Computed values

| Crystal | Symmetry | Case | Functional | Remark | Result |
|---|---|---|---|---|---|
| low quartz (silica) | - | Al-for-Si substitution paired with the K interstitial, charge 0, atom: O with 1 Si at 1.58 Å, 1 Al at 1.76 Å and 1 K at 2.38 Å, 1.8 Å from the defect | PBEsol ΔSCF on r2SCAN geometries | such values missed their lab check | ΔE_B(O 1s) relative to the perfect crystal -1.11 eV |
| pristine Ru(0001) | - | loss peak (mostly the umbrella of CH3 bonded to C) in the infrared difference spectrum (after less before, reacting groups only, field normal to the surface, 20 cm-1 line width) of the step ZnEt* → Zn* + Et* (earlier: ZnEt2 dissociates at its bond to Et), computational cell 1.0 nm² in area | r2SCAN+rVV10 | such values missed their lab check in r2SCAN+rVV10; the product may have lower forms | harmonic frequency 1392 1/cm |
| β-gallium(III) oxide | - | Ca-for-Ga substitution paired with an O monovacancy, charge +1, on the Ga site with 4 O at 1.84 to 1.87 Å, the O site with 3 Ga at 1.84 to 1.94 Å and the Ga site with 6 O at 1.94 to 2.07 Å, atom: O with 2 Ga at 1.80 to 1.89 Å and 1 Ca at 2.17 Å, 2.2 Å from the defect | HSE06 ΔSCF on r2SCAN geometries | such values missed their lab check | O 1s XPS chemical shift vs. the equivalent site in the defect-free crystal -0.50 eV; O 1s BE shift referenced to the mean over O sites in the pristine host -0.74 eV |
| F-terminated amorphous Al2O3 (7.2 F nm⁻²) | - | C atom (bonded to 2 F and C; C-F 1.30 Å, C-C 1.33 Å) of intact adsorbed hexafluorobutadiene, adsorbed at an areal density of 0.90/nm² | r2SCAN+rVV10 | one small patch, and a learned potential made the glass; the surface is metastable, as it has a lower form | vertical offset Δz from the highest non-H atom of the pre-adsorption surface 1.6 angstrom |
| In-Ga-Zn oxide (amorphous, 4:1:1 metal atomic ratio) | - | O atom (bonded to 2 In, 1 Ga and 1 Zn at 1.88 to 2.20 Å), quenched sample no. 7, free of defects | r2SCAN meta-GGA | such values missed their lab check; a learned potential made the glass | ¹⁷O NMR quadrupolar coupling parameter C_Q -1.91 MHz; quadrupolar asymmetry parameter η_Q 0.29 |
| W(110)/a-HfO2/W(110) (+6.2 O/nm²) | - | O atom (bonded to 2 W at 2.14 to 2.15 Å and 2 Hf at 2.26 to 2.40 Å; 3.1 Å from the defect's centre; 1.5 Å into the amorphous HfO2 from the electrode's outer plane) at N on O's site (1.3 Å outside the electrode's outer plane) in a stack | LAK ΔSCF on r2SCAN geometries | atoms' shifts narrowly missed their lab check; one small model of the interface; the stack has a lower, rebuilt form; the shift's zero is unsure by a few tenths of an eV | O 1s CLS vs. the mean BE 3–5.5 Å from the metal in defect-free a-HfO2 -0.35 eV |
| amorphous In-Ga-O with In:Ga = 2:1 | - | O atom (bonded to 2 In and 1 Ga; 3.21 Å from the defect) at an O vacancy (charge 0; the missing O was bonded to 4 In; nearest metals In at 1.8 Å, In at 2.1 Å, In at 2.3 Å, In at 2.7 Å and Ga at 3.7 Å) | HSE06 on r2SCAN geometries | such values missed their lab check; a learned potential made the glass | ¹⁷O NMR quadrupolar coupling parameter C_Q 5.17 MHz |
| GaN(10-10), with one F on each top Ga and one H on each top N | - | etch step *GaF + *NH + HF(g) + HF(g) → *GaF-F + *NH-H + HF(g) (HF splitting its H-F bond over GaF and NH, with a second HF as the proton's relay), 0.99 nm² cell | r2SCAN+rVV10 | the saddle covers only a later part of the step | transition-state shift in the cell's outward dipole moment, referenced to the surface before the step -0.04 e Å |
| interstitial O near the interface of SiO2 on Si(111) | - | 0.7 Å into the Si from interface 2, bonded to 2 Si at charge 0, bonded to 2 Si at charge -2, Fermi level at the VBM of Si, against O2 molecules | r2SCAN meta-GGA | one site in one model; the defect moves or rebonds away from this site; not checked against measurements | defect formation energy E_f for q = 0 -3.34 eV |
| reaction Cu(hfac)(cod)* → Cu(cyclo[CH2CH2CHCHCH2CHCHCH])(hfac)* + H* on Al-terminated θ-CuAl2(001) precovered with 15.9 Al per nm² | - | 1.83 nm² cell, cod: 1,5-cyclooctadiene, hfac: hexafluoroacetylacetonate | harmonic transition-state theory on optB88-vdW//rev-vdW-DF2 | the same calculation in rev-vdW-DF2 missed its lab check on clean surfaces' barriers; may be too fast, as any rise to the separated fragments isn't counted | log₁₀ of the surface reaction probability per collision from the gas phase at 300 °C 0.0 |
| monoclinic HfO2 | P21/c | In on Hf's site next to interstitial H, in its lowest form at each charge | HSE06 hybrid DFT | the pair may not be bound; not checked against measurements | algebraically smallest eigenvalue of P_ij, the elastic dipole tensor, in the -2 charge state with E_F at the valence-band edge (positive if the crystal expands) 2.2 eV; middle eigenvalue of the elastic dipole tensor, charge state -2, E_F at the valence band maximum (positive for lattice expansion) 6.9 eV; highest elastic dipole principal value for the defect with charge -2, Fermi level at the top of the valence band (expansion positive) 17.0 eV |
| a CuInP2S6-type monolayer of CuSbP2S6 | - | relaxed from a polar start, dipole pointing up | r2SCAN meta-GGA | the same calculation in r2SCAN+rVV10 missed its lab check | upward off-centering of the mobile cation from the layer center 1.393 angstrom |
| the aqueous cleavage of the B-O bond of B(OH)F-OSi(OH)3 (a cluster model of borosilicate glass) by HF with HCl | - | 3 further explicit waters, etchant at 1 mol/L, its parts already together, associative path | r2SCAN-D4/SMD//B3LYP-D4 | this method missed its lab check; no saddle was found, so a constrained structure stands in for it | ΔG(TS3, B–O cleavage + H transfer) vs. separated reactants at 25 °C 17.0 kJ mol⁻¹ |
| antipolar orthorhombic ZrO2 (space group Pbca) with substitutional lanthanum at 6.25% of cation sites, charge-compensating vacancies at 1.56% of O sites and uncompensated vacancies at another 3.12% of O sites | - | fully relaxed Zr30La2O61 supercell, one special quasi-random structure | DFT (PBEsol) | not checked against measurements | shortest lattice parameter of the pseudocubic cell 5.038 angstrom; intermediate-length cell edge in the pseudocubic setting 5.100 angstrom; longest pseudocubic lattice constant 5.271 angstrom |
| the reaction cyclo[CH(SiH2)CHCHCHCH]* → (Cp)* + SiH2* on Si/Ti-terminated Ti5Si3(0001) | - | - | RPBE//rev-vdW-DF2 | not checked against measurements; the program warned about an electronic state | ΔE_r (each adsorbed species calculated separately) -0.57 eV |
| amorphous Ga-Zn oxide (Ga:Zn = 1:5) | - | Zn atom (bonded to 4 O; 2.99 Å from the defect) at an O vacancy (charge +2; the missing O was bonded to 1 Ga and 2 Zn; nearest metals Zn at 2.0 Å, Zn at 2.7 Å, Ga at 2.7 Å, Zn at 2.8 Å and Zn at 3.0 Å) | r2SCAN meta-GGA | such values missed their lab check; a learned potential made the glass; includes a lasting rearrangement of the glass; the sign means little, as η is near 1 | zinc-67 quadrupolar coupling C_Q -11.0 MHz; quadrupolar asymmetry parameter η_Q 0.91 |